Calculated properties

Compound  Symmetry  Case  Method  Remark  Result
Zn$_3$Hg$_3$Se$_4$Te$_2$  Cm, #8  under biaxial strain of +1.6% in the (100) plane, other dimensions fixed  HSE06  -  average nearest-neighbour interatomic distance 2.587 angstrom; min. Te–1NN distance 2.657 angstrom; d$_{max}$ from Te to its first coordination shell 2.817 angstrom
cesium manganese cobalt chloride (CsMnCoCl$_6$)  P312, #149  -  HSE06  -  largest on-site spin moment 4.614 μ_B
Bi$_2$Al$_4$SeS  I$\bar{4}$m2, #119  -  HSE06  -  electronic density of states near the Fermi level (within about 0.2 eV) 0.254 states/eV per atom
Mo3Ir4Co  Cmm2  -  PBEsol  -  bulk modulus B 322 GPa
MgB$_2$Se$_4$  I4/m, #87  -  LDA  -  theoretical min. direct gap 1.302 eV
Bi2SO5  P1  at 5 GPa  vdW-DF-cx  -  mean atomic volume 13.0 Å^3/atom
Y2AsSb  P-6m2  -  HSE06  doubtful: it includes the strain energy of another functional's geometry  relative energy vs. P63/mmc ordering 36.35 meV/atom
intermetallic V$_2$Fe  I4/mmm, #139  -  PBEsol  without LO-TO splitting  highest optical phonon frequency at Γ 341 1/cm
intermetallic Ni$_2$Fe$_3$Co$_2$  Imm2, #44  -  PBEsol  -  electronic density of states near the Fermi level (within about 0.2 eV) 0.828 states/eV per atom; spin polarisation of the electronic states near the Fermi level -55.18 %; largest on-site spin moment 2.603 μ_B
Na2TeF6  P-31m  P-31m order with 33% unlike pairs  DSH  doubtful: the k-mesh, or the interpolation on it, may be too coarse  median photon energy of the optical transitions 10.17 eV
intermetallic SrMgAg$_2$In$_2$  P$\bar{3}$m1, #164  (0001)-plane biaxial strain: -0.5%  HSE06  -  electronic density of states near the Fermi level (within about 0.2 eV) 0.371 states/eV per atom; mean biaxial stress (tension positive) -0.673 GPa
ZrSr$_2$O$_2$Te$_2$  I4/mmm, #139  -  LDA  -  E$_{form}$ -2.47 eV/atom
MgAl2SiO6  R3  -  SevenNet-l3i5 (machine-learned potential)  -  Hill shear modulus 128.4 GPa; polycrystalline Young's modulus (Hill) 320.9 GPa; c$_{11}$ 408.4 GPa; c$_{12}$ 149.1 GPa; c$_{13}$ 99.72 GPa; c$_{33}$ 411.4 GPa
intermetallic YPtMn  Pmma, #51  -  PET-OMat-S (machine-learned potential)  not the ground state; doubtful: it relaxed to a cell whose proportions differ from the given one's by over 8%  lowest ω$_{opt}$(Γ) (< 0 if imaginary) 37.72 1/cm
ZrICl  P1, #1  Cm configuration  HSE06+D3  -  mean atomic volume 28.7 Å^3/atom
intermetallic Nb$_2$NiPt  P2/m, #10  (001)-plane biaxial strain: +1.5%  WC  -  electronic density of states near the Fermi level (within about 0.2 eV) 0.993 states/eV per atom